Simulation summary

Calculations on a Rh interstitial (Rh_i) in zinc blende AsGa (spin magnetic moments of 2 and 1 μB in charge states +1 and 0, respectively) with DFT (r2SCAN) (remark: such values missed their lab check) yield a luminescence band width at 0 K for capture of an electron by the defect with charge +1 of 0.07 eV and an emission FWHM at 0 K for hole capture in charge state 0 of 0.12 eV.